Within SCAN+rVV10, Pb2SnS2I2 in C2/m, no. 12 is found to have a ΔHf of -0.66 eV/atom.
Within MACE-MPA-0 (machine-learned potential), Al5Rh4Ru in P4/m, no. 83 is found to have a ΔHf of -1.04 eV/atom.
Within PET-OMAD-S (machine-learned potential), CdMg2 in C2/c, no. 15 is found to have a ΔHf of -0.09 eV/atom.
Within r2SCAN meta-GGA, Be2Zn3STe4 in R3m is found to have a ΔHf of -0.54 eV/atom.
LaRh2Si2N in I4/mmm was studied in rev-vdW-DF2 (remark: doubtful: it includes the strain energy of another functional's geometry), where its ΔHf equals -1.18 eV/atom.
Within HSE06 hybrid DFT, RhAgTe2 in R-3m, no. 166 (remark: doubtful: it includes the strain energy of another functional's geometry) is found to have a ΔHf of -0.42 eV/atom.
Within revTPSS, MoLi3Se3F3 in R3, no. 146 (remark: doubtful: it includes the strain energy of another functional's geometry) is found to have a ΔHf of -1.58 eV/atom.
RhMn4Ta in F-43m, no. 216 was studied in MS0, where its ΔHf equals 0.00 eV/atom.
Hg5S4Se in Imm2, no. 44 was studied in N12 (remark: doubtful: it includes the strain energy of another functional's geometry), where its ΔHf equals -0.10 eV/atom.
Within PET-OMat-S (machine-learned potential), TlKI2 in R3m, no. 160 is found to have a ΔHf of -1.17 eV/atom.
Within PET-OMat-S (machine-learned potential), TiZrHfN3 in P3m1, no. 156 is found to have a ΔHf of -1.78 eV/atom.
Within PBEsol+D3, In4N3P in Cm, no. 8 (remark: doubtful: it includes the strain energy of another functional's geometry) is found to have a ΔHf of 0.01 eV/atom.
Zn3CdBe4S8 in P3m1, no. 156 was studied in DFT (PBEsol), where its ΔHf equals -0.87 eV/atom.
GeO2 in Pna2_1, no. 33 was studied in r2SCAN meta-GGA, where its ΔHf equals -1.77 eV/atom. As measured, GeO2 (phase not stated) has a formation enthalpy of -580 kJ/mol, or -2.004 eV/atom (298 K).
Within DFT-LDA, AgRe3 in Cmmm, no. 65 is found to have a ΔHf of 0.46 eV/atom.
CoGdSi in P4/nmm, no. 129 was studied in r2SCAN meta-GGA, where its ΔHf equals -0.68 eV/atom.